First-principles data

Au$_{2}$Mg$_{2}$Sr$_{2}$Si$_{3}$Ge (C2, No. 5) | r²SCAN (remark: without LO-TO splitting) | highest zone-center phonon frequency: 401 cm⁻¹
Sn2PbGeSe2Te2 (Pm) | LDA | hole mass (harmonic mean over directions): 0.297 m_e | shear modulus (Hill average): 19.02 GPa | Young's modulus (Hill average): 48.13 GPa | highest zone-centre vibration of the computed cell: 188.2 cm⁻¹ | Poisson's ratio (Hill average): 0.265
Bi$_{2}$Hg$_{3}$I$_{2}$ (P$\bar{1}$, No. 2) | LDA | calculated band gap: 0.0 eV
CaTlNaS$_{2}$ (C2/m, No. 12) | LDA | formation energy: -1.4 eV per atom